- TiN [Fm-3m], randomly distributed O_N substitutional defects, c = 12.0/100 per lattice site, or 24% relative to N sites only: GGA-PBEsol typical O–O nearest-neighbor distance 2.92 Å, typical d$_{NN}$(O→N) 2.94 Å, typical d$_{NN}$(O→Ti) 2.12 Å, typical N–N nearest-neighbor distance 2.96 Å, typical d$_{NN}$(N→Ti) 2.04 Å, typical Ti–Ti nearest-neighbor distance 2.86 Å
- TaSi$_2$ [P6$_2$22], randomly distributed O interstitials, concentration of 5.8 per 100 host sites: GGA-PBEsol (remark: the interstitials may not be on their most stable site) typical O–O nearest-neighbor distance 3.69 Å, typical d$_{NN}$(O→Ta) 2.07 Å, typical d$_{NN}$(O→Si) 1.69 Å, typical Ta–Ta nearest-neighbor distance 3.22 Å, typical d$_{NN}$(Ta→Si) 2.59 Å, typical Si–Si nearest-neighbor distance 2.54 Å
- Pd$_2$Si [P-62m], randomly distributed O interstitials, concentration of 3.2 per 100 host sites: GGA-PBEsol (remark: many defects may have changed form on relaxing; a cell changed shape, which a film might not allow) typical O–O nearest-neighbor distance 5.13 Å, typical d$_{NN}$(O→Si) 1.73 Å, typical d$_{NN}$(O→Pd) 2.33 Å, typical Si–Si nearest-neighbor distance 3.37 Å, typical d$_{NN}$(Si→Pd) 2.40 Å, typical Pd–Pd nearest-neighbor distance 2.78 Å
- ZrSi$_2$ [Cmcm], randomly distributed O interstitials, concentration of 2.9 per 100 host sites: GGA-PBEsol typical O–O nearest-neighbor distance 4.71 Å, typical d$_{NN}$(O→Zr) 2.12 Å, typical d$_{NN}$(O→Si) 1.65 Å, typical Zr–Zr nearest-neighbor distance 3.59 Å, typical d$_{NN}$(Zr→Si) 2.69 Å, typical Si–Si nearest-neighbor distance 2.43 Å
- NiSi2 [Fm-3m], randomly placed interstitial O atoms, 5.8 per 100 lattice sites: GGA-PBEsol (remark: not fully relaxed) typical O–O nearest-neighbor distance 3.31 Å, typical d$_{NN}$(O→Ni) 1.92 Å, typical d$_{NN}$(O→Si) 1.69 Å, typical Ni–Ni nearest-neighbor distance 3.67 Å, typical d$_{NN}$(Ni→Si) 2.28 Å, typical Si–Si nearest-neighbor distance 2.57 Å
- PtSi [Pnma], randomly placed interstitial O atoms, 6.0 per 100 lattice sites: GGA-PBEsol (remark: the perfect host distorts too; many defects may have changed form on relaxing) typical O–O nearest-neighbor distance 4.25 Å, typical d$_{NN}$(O→Pt) 2.15 Å, typical d$_{NN}$(O→Si) 1.68 Å, typical Pt–Pt nearest-neighbor distance 2.83 Å, typical d$_{NN}$(Pt→Si) 2.39 Å, typical Si–Si nearest-neighbor distance 2.83 Å
- CoSi2 [Fm-3m], randomly placed interstitial O atoms, 12.1 per 100 lattice sites: GGA-PBEsol typical O–O nearest-neighbor distance 2.81 Å, typical d$_{NN}$(O→Co) 1.95 Å, typical d$_{NN}$(O→Si) 1.70 Å, typical Co–Co nearest-neighbor distance 3.65 Å, typical d$_{NN}$(Co→Si) 2.22 Å, typical Si–Si nearest-neighbor distance 2.54 Å
- W [Im-3m], randomly placed interstitial O atoms, 3.0 per 100 lattice sites: GGA-PBEsol typical O–O nearest-neighbor distance 4.30 Å, typical d$_{NN}$(O→W) 1.95 Å, typical W–W nearest-neighbor distance 2.69 Å
- TiSi$_2$ [Fddd], randomly distributed O interstitials, concentration of 6.2 per 100 host sites: GGA-PBEsol (remark: the interstitials may not be on their most stable site) typical O–O nearest-neighbor distance 4.22 Å, typical d$_{NN}$(O→Ti) 2.20 Å, typical d$_{NN}$(O→Si) 1.70 Å, typical Ti–Ti nearest-neighbor distance 3.17 Å, typical d$_{NN}$(Ti→Si) 2.53 Å, typical Si–Si nearest-neighbor distance 2.49 Å
- Ir [Fm-3m], randomly placed interstitial O atoms, 2.9 per 100 lattice sites: GGA-PBEsol typical O–O nearest-neighbor distance 5.03 Å, typical d$_{NN}$(O→Ir) 1.95 Å, typical Ir–Ir nearest-neighbor distance 2.68 Å
- Ti [P6$_3$/mmc], randomly distributed O interstitials, concentration of 3.1 per 100 host sites: GGA-PBEsol typical O–O nearest-neighbor distance 4.88 Å, typical d$_{NN}$(O→Ti) 2.05 Å, typical Ti–Ti nearest-neighbor distance 2.83 Å
- amorphous Ru65O35, melt-quenched: GGA-PBEsol (remark: not fully relaxed; a learned potential made the glass) typical nearest-neighbour O–O separation 2.53 Å, representative nearest-Ru distance for O atoms 1.96 Å, typical nearest-neighbour Ru–Ru separation 2.52 Å